Simulation summary

| Formula | Space group | System | Functional | Remark | Result |
|---|---|---|---|---|---|
| interstitial hydrogen near the SiO2/Si(110) heterointerface | - | 4.4 Å into the amorphous SiO2 from interface 1, bonded to 1 O at charge +1, bonded to 1 Si at charge -1 | HSE | one site in one model; one charge is only metastable; its depth differs with its charge; this method missed its lab check | E_t − E_v (+1/0), Si 1.60 eV; trap depth below the Si conduction band, +1/0 transition -0.47 eV; ε(+1/0) − E_VBM, a-SiO2 5.14 eV; separation between the amorphous SiO2 conduction-band edge and the +1/0 trap level, E_C − E_t 2.34 eV |
| Nb replacing Hf near the interface of an amorphous HfO2 layer on amorphous SiO2 | - | 0.2 Å into the amorphous HfO2 from interface 2, at a site bonded to 7 O | TASK | one site in one model; shallow levels aren't counted; includes a wider rearrangement of the stack | preferred charge state for a Fermi level at the valence band top of amorphous HfO2 1 e; equilibrium charge state at E_F = E_C in a-HfO2 -4 e |
| α-alumina | R-3c | Re_Al, net spin 3 μB at charge +1 and 2 μB at charge 0 | r²SCAN | such values missed their lab check | Franck–Condon energy E_FC in final charge state +1, from the ground-state geometry of initial charge state 0 1.07 eV; dimensionless Huang–Rhys coupling constant S for the defect relaxing in charge state +1 from its charge 0 geometry 12; effective harmonic phonon energy of the q = +1 potential energy curve in the +1/0 configuration coordinate diagram 77 meV; Franck–Condon energy E_FC in final charge state 0, from the ground-state geometry of initial charge state +1 1.05 eV; dimensionless Huang–Rhys coupling constant S for the defect relaxing in charge state 0 from its charge +1 geometry 12; effective harmonic phonon energy of the q = 0 potential energy curve in the +1/0 configuration coordinate diagram 75 meV |
| praseodymium-doped Hf0.5Zr0.5O2, monoclinic P21/c polymorph, 6.25% cation-site substitution, 1.56% of O sites vacant as compensation | - | stress-free, one quasi-random Hf15Zr15Pr2O63 cell | r2SCAN+rVV10 | not checked against measurements | shortest lattice parameter of the pseudocubic cell 5.146 Å; middle pseudocubic lattice parameter 5.234 Å; long-axis lattice parameter of the pseudocubic cell 5.306 Å |